a Ge3≡Ge• dangling bond near the Al2O3/Ge(001) interface (0.7 Å into the Ge from interface 1, the upper (001) face of Ge against Al2O3, total charge +1, reaction: Ge-H → bare Ge + H in a nearby bond) was studied in HSE06 hybrid DFT (remark: one path at one site in one model; the bonds that change differ from those named; an end point may not be fully relaxed; the path dips below its start; not checked against measurements), where its energy of the initial state relative to the neutral passivated site alone and a hole at the valence edge of Ge equals 0.50 eV.